Crystal; Symmetry; System; Functional; Lowest optical phonon at the zone centre (negative if imaginary) [cm⁻¹]
CO₂; P4₂/mnm, no. 136; at p = 4 GPa; vdW-DF3-opt1; 148.8
Sn₃TiSSe₇; Cm, no. 8; -; rVV10; 23.50